Computed values

Q: What does SCAN give for a sheet of WMoS2Se2 (Cm) (1 layer) (remark: doubtful)?
A: The electron affinity is 3.7 eV.

Q: What does PET-OMAD-S (machine-learned potential) give for Cs2AgBiI6 (Fm-3m)?
A: The volume is 42 Å³/atom.